Simulation summary

transition-state theory on rev-vdW-DF2//r2SCAN+rVV10 (no better than guessing on published processes) run on bare Cu(111) versus amorphous HfO2 with 6.7 OH per nm², initial uptake of (cyclopentadienyl)tris(dimethylamido)hafnium after the inhibitor butyl(dimethylamino)dimethylsilane (100 Pa; a layer with a one-molecule gap in each cell wherever it stays), precursor at 10 Pa (remark: this method missed its lab check on sticking probabilities; first steps on ideal surfaces, not a film's selectivity; one patch of a glass that a learned potential made; this approach missed its lab check on selectivity; uptake on Cu(111) is rough) finished: log10 of the uptake rate ratio of Cu(111) to HfO₂ at 150 °C = -1.6, log10 of the uptake rate ratio of Cu(111) to HfO₂ at 250 °C = -2.5, log10 of the uptake rate ratio of Cu(111) to HfO₂ at 350 °C = -2.8